Calculated properties

TiWMn$_{4}$ in F-43m, cubic was studied in MACE-MPA-0 (machine-learned potential), where its mean atomic volume equals 12.6 Å³ per atom.